Computed values

4H-SiC, In at the C position (In(C)), polytype 4H, C h-site, defect charge +1, spin 2S = 2, no carrier-phonon scattering, N_def = 1×10²⁰ cm⁻³, orientational average; r2SCAN + T-matrix and Boltzmann transport (remark: this method missed its lab check on dopants that give free carriers; the defect's scattering is probably a little low; leaves out scattering by the defect's spin or reorientation); reduction of the lattice thermal conductivity at 300 K 72 %; added thermal resistivity at 300 K 6.0 m K/kW
cubic BAs in F-43m, Sb at the B position (Sb(B)), q = +2, defect density 1×10²⁰ cm⁻³, without phonon-carrier scattering; HSE06 (partly with r2SCAN force constants) + T-matrix and Boltzmann transport (remark: the same calculation in r2SCAN missed its lab check on dopants that give free carriers; from a small supercell, whose images affect the defect strongly); reduction of the lattice thermal conductivity at 300 K 91 %; added thermal resistivity at 300 K 6.0 m K/kW
ZnInGaO4 in R3m, B at the Ga position (B(Ga)), ordered structure, neutral defects, concentration 1 × 10²⁰ cm⁻³, directionally averaged; r2SCAN + T-matrix and Boltzmann transport (remark: this method missed its lab check; the real, disordered material conducts heat much less well; probably a little high, from the phonon mesh); reduction of the lattice thermal conductivity at 300 K 17 %; added thermal resistivity at 300 K 8.2 m K/kW
tetragonal GeO2, Ga at the Ge position (Ga(Ge)), defects of charge -1 at 1×10²⁰ cm⁻³, no scattering by free electrons or holes, mean over crystal directions; r2SCAN + T-matrix and Boltzmann transport (remark: this method missed its lab check on dopants that give free carriers; the defect's scattering is probably a little low); reduction of the lattice thermal conductivity at 300 K 3.7 %; added thermal resistivity at 300 K 0.71 m K/kW
c-BN, Zr at the B position (Zr(B)), q = +1, defect density 1×10²⁰ cm⁻³, without phonon-carrier scattering; HSE06 (partly with r2SCAN force constants) + T-matrix and Boltzmann transport (remark: the same calculation in r2SCAN missed its lab check on dopants that give free carriers; the defect's scattering is probably a little low; from a small supercell, whose images affect the defect strongly); reduction of the lattice thermal conductivity at 300 K 68 %; added thermal resistivity at 300 K 2.4 m K/kW
c-Si, Se at a substitutional site (Se(Si)), q = +2, defect density 1×10²⁰ cm⁻³, without phonon-carrier scattering; r2SCAN + T-matrix and Boltzmann transport (remark: this method missed its lab check on dopants that give free carriers); reduction of the lattice thermal conductivity at 300 K 47 %; added thermal resistivity at 300 K 5.3 m K/kW
wurtzite AlN, Li at the Al position (Li(Al)), defects of charge -2 at 1×10²⁰ cm⁻³, no scattering by free electrons or holes, mean over crystal directions; HSE06 (partly with r2SCAN force constants) + T-matrix and Boltzmann transport (remark: the same calculation in r2SCAN missed its lab check on dopants that give free carriers; the defect's scattering is probably a little low); reduction of the lattice thermal conductivity at 300 K 35 %; added thermal resistivity at 300 K 1.6 m K/kW
C in Fd-3m, Be on C's site, charge -2, no free-carrier scattering, 1e20 defects/cm³; r2SCAN + T-matrix and Boltzmann transport (remark: this method missed its lab check on dopants that give free carriers); reduction of the lattice thermal conductivity at 300 K 43 %; added thermal resistivity at 300 K 0.32 m K/kW
α-Ge, C at a substitutional site (C(Ge)), neutral charge state, defect density 1×10²⁰ cm⁻³; PBEsol (partly with r2SCAN force constants) + T-matrix and Boltzmann transport (remark: the same calculation in r2SCAN missed its lab check; the host's gap nearly or wholly closes in this functional; sensitive to a small gap between the defect's levels); reduction of the lattice thermal conductivity at 300 K 19 %; added thermal resistivity at 300 K 4.8 m K/kW
beta-Ga2O3 in C2/m, vacancy on O's site, fourfold O site, charge +2, no free-carrier scattering, 1e20 defects/cm³, averaged over directions; HSE06 (partly with r2SCAN force constants) + T-matrix and Boltzmann transport (remark: the same calculation in r2SCAN missed its lab check on dopants that give free carriers; the defect's scattering is probably a little low; probably a little high, from the phonon mesh; a lower structure may have been missed; this charge state may not be the stable one); reduction of the lattice thermal conductivity at 300 K 17 %; added thermal resistivity at 300 K 12 m K/kW
α-Al2O3 in R-3c, Sr on Al's site, charge -1, Sr relaxed off the site, no free-carrier scattering, 1e20 defects/cm³, averaged over directions; r2SCAN + T-matrix and Boltzmann transport (remark: this method missed its lab check on dopants that give free carriers; the defect's scattering is probably a little low); reduction of the lattice thermal conductivity at 300 K 30 %; added thermal resistivity at 300 K 11 m K/kW
wurtzite ZnO, vacant O lattice site, direction-averaged, at a neutral defect density of 1e20 cm^-3; r2SCAN + T-matrix and Boltzmann transport (remark: this method missed its lab check; a lower structure may have been missed; this charge state may not be the stable one); reduction of the lattice thermal conductivity at 300 K 31 %; added thermal resistivity at 300 K 9.2 m K/kW
zincblende Ge0.5Si0.5, vanadium at the Si position, ordered structure, charge state -1, 2 unpaired electrons, free-carrier scattering neglected, defect concentration 1 × 10²⁰ cm⁻³; r2SCAN + T-matrix and Boltzmann transport (remark: this method missed its lab check on dopants that give free carriers; leaves out scattering by the defect's spin or reorientation; the real, disordered material conducts heat much less well); reduction of the lattice thermal conductivity at 300 K 60 %; added thermal resistivity at 300 K 12 m K/kW
zinc-blende GaAs in F-43m, Co on Ga's site, charge -1, 3 unpaired electrons, no free-carrier scattering, 1e20 defects/cm³; PBEsol (partly with r2SCAN force constants) + T-matrix and Boltzmann transport (remark: the same calculation in r2SCAN missed its lab check on dopants that give free carriers; the defect's scattering is probably a little low; leaves out scattering by the defect's spin or reorientation; the change in the bonds probably reaches beyond the atoms calculated); reduction of the lattice thermal conductivity at 300 K 11 %; added thermal resistivity at 300 K 3.5 m K/kW
MgO in Fm-3m, Pb at the Mg position (Pb(Mg)), neutral charge state, defect density 1×10²⁰ cm⁻³; r2SCAN + T-matrix and Boltzmann transport (remark: this method missed its lab check); reduction of the lattice thermal conductivity at 300 K 37 %; added thermal resistivity at 300 K 11 m K/kW
monoclinic HfO2 in P21/c, S on O's site, threefold O site, neutral, S relaxed off the site, 1e20 defects/cm³, averaged over directions; r2SCAN + T-matrix and Boltzmann transport (remark: this method missed its lab check; the host's anharmonic force constants fit less well than usual); reduction of the lattice thermal conductivity at 300 K 15 %; added thermal resistivity at 300 K 14 m K/kW